[r²SCAN] Zr2Ir2Zn (No. 71): imaginary dielectric function ε2 (interband only) at 0.5 eV = 42, imaginary dielectric function ε2 (interband only) at 0.75 eV = 38, imaginary dielectric function ε2 (interband only) at 1 eV = 38, imaginary dielectric function ε2 (interband only) at 1.25 eV = 36, imaginary dielectric function ε2 (interband only) at 1.5 eV = 23, imaginary dielectric function ε2 (interband only) at 2 eV = 13
[r²SCAN] Ti5Nb5Ge6 (No. 38): CIELAB lightness L* = 77, CIELAB a* (+ red, − green) = 1, CIELAB yellow-blue coordinate b* = 3, CIELAB chroma C* = 3
[r²SCAN] CaAu(SeO3)2 (No. 15): pressure derivative of the band gap = 2.9 meV/GPa, calculated band-gap deformation potential dE_g/d ln V = -0.13 eV, calculated volume deformation potential of the minimum direct band gap = -0.20 eV, slope of ln(magnetic moment) vs. ln(volume) = -0.06, bulk modulus (K) = 47.0 GPa
[r2SCAN+rVV10] Fr2NaAs (No. 194): Vzz at the Fr nucleus = 6.60 ×10²¹ V/m², Fr quadrupolar asymmetry parameter ηQ = 0.00, Vzz at the Na nucleus = 2.18 ×10²¹ V/m², Na quadrupolar asymmetry parameter ηQ = 0.00, magnitude of CQ(Na) = 5.48 MHz, maximum sodium nuclear quadrupole resonance (NQR) frequency = 2.74 MHz
[r²SCAN] Y2(CO3)3 (No. 199): bulk modulus K = 69 GPa
[r²SCAN] Mg4Au2Ga (No. 166): NN Mg–Au separation = 2.72 Å, NN Mg–Ga separation = 2.84 Å
[r2SCAN+rVV10] C12H10Br4Hg2N4 (No. 2): ⟨q_Bader⟩(Hg) = 0.79 e, ⟨q_Bader⟩(C) = 0.29 e, ⟨q_Bader⟩(N) = -1.07 e, ⟨q_Bader⟩(H) = 0.12 e, ⟨q_Bader⟩(Br) = -0.48 e
[r²SCAN] Sc2TeS (R3m): density of electronic states at εF = 0.12 per eV per atom
[r²SCAN] KCrSeS (R3m): saturation magnetic polarisation Js = 0.40 T
[r²SCAN] MgGa6 (No. 123): ⟨q_Bader⟩(Mg) = 1.57 e, ⟨q_Bader⟩(Ga) = -0.26 e
[r2SCAN+rVV10] BaSr2SnN (P4/mmm): N spin moment magnitude (with SOC) = 0.35 Bohr magnetons, net spin moment μS from a spin-orbit calculation = 0.33 μB per formula unit
[r²SCAN] Sm2(CN2)NCl (Cmmm): electron occupation of the 3p subshell per chlorine atom = 5.5, chlorine 3p band centre (filled states only, valence band top at zero) = -4.11 eV
[r²SCAN] Cu3V4S8 (Cm): imaginary dielectric function ε2 (interband only) at 0.5 eV = 17, imaginary dielectric function ε2 (interband only) at 0.75 eV = 12, imaginary dielectric function ε2 (interband only) at 1 eV = 11, imaginary dielectric function ε2 (interband only) at 1.25 eV = 7.8, imaginary dielectric function ε2 (interband only) at 1.5 eV = 7.5, imaginary dielectric function ε2 (interband only) at 2 eV = 9.0
[r²SCAN] Dy12Mn5C15 (P-62m): shear modulus = 75.3 GPa, Young's modulus E = 186 GPa, Poisson's ratio ν = 0.24, ρ_calc = 8.35 g cm⁻³, bulk modulus (K) = 118 GPa, universal anisotropy index A^U = 0.68
[HSE] AgInSe2 (No. 160): calculated band gap = 0.0 eV [lab value: AgInSe2 (I-42d): band gap 1.18 eV]
[r2SCAN+rVV10] In2TaF8 (P-1): bare plasma frequency ωpl = 1.95 eV, rms band velocity at the Fermi level = 3.86 ×10⁵ m/s, figure of merit ρ0λ = 52.2 ×10⁻¹⁶ Ω m², smallest intraband plasma frequency = 0.57 eV, maximum plasma frequency = 2.46 eV, product of resistivity and electron mean free path along the most favourable axis = 33.4 ×10⁻¹⁶ Ω m²
[r2SCAN shifted to the HSE06 gap + spin-orbit coupling] Cs3Bi(PO4)2 (No. 164): long-wavelength refractive index = 1.76, high-frequency dielectric constant = 3.09, real refractive index (589 nm) = 1.79, birefringence Δn at long wavelengths = 0.012, birefringence value (Δn) at λ = 589 nm = 0.011, V-number = 37
[HSE] Cs3Ti2Cl9 (No. 194): magnitude of the largest Ti magnetic moment within atomic spheres = 0.79 Bohr magnetons
[r²SCAN] Ta3WRu2 (P4/mmm): Vzz at the W nucleus = 19.8 ×10²¹ V/m², W quadrupolar asymmetry parameter ηQ = 0.00, Vzz at the Ru nucleus = -5.07 ×10²¹ V/m², Ru quadrupolar asymmetry parameter ηQ = 0.00, magnitude of CQ(Ru) = 56.4 MHz, maximum ruthenium nuclear quadrupole resonance (NQR) frequency = 16.9 MHz
[r²SCAN] TiTaNb6 (No. 38): electron occupation of the 3d subshell per titanium atom = 2.7, titanium 3d band centre (filled states only, Fermi level at zero) = -1.28 eV, electron occupation of the 5d subshell per tantalum atom = 4.0, tantalum 5d band centre (filled states only, Fermi level at zero) = -1.66 eV, electron occupation of the 4d subshell per niobium atom = 4.3, niobium 4d band centre (filled states only, Fermi level at zero) = -1.65 eV
[r²SCAN] Sr3Sn4 (No. 71): CIELAB lightness L* = 71, CIELAB a* (+ red, − green) = -2, CIELAB yellow-blue coordinate b* = -6, CIELAB chroma C* = 7
[r²SCAN] Sc6Pt5In (Cmmm): C11 = 201 GPa, C12 = 95.8 GPa, C13 = 111 GPa, C22 = 183 GPa, C23 = 104 GPa, C33 = 168 GPa
[r²SCAN] ZrRh2Zn (No. 225): real part of the dielectric constant at a wavelength of 633 nm = -4.1, imaginary part of the relative permittivity at 633 nm = 13
[r²SCAN] Ba2In3Ga4Sn (P-4m2): C11 = 63.4 GPa, C12 = 41.9 GPa, C13 = 31.0 GPa, C33 = 80.9 GPa, C44 = 34.3 GPa, C66 = 25.1 GPa